DFT results

gaseous ScCp3, name: tris(cyclopentadienyl)scandium by PBE0-D3(BJ)//ωB97X-D3(BJ) (remark: not checked against measurements) -> VIE 6.64 eV, AIE 6.52 eV, VEA 0.33 eV, adiabatic EA 0.60 eV, anion vertical detachment energy 0.61 eV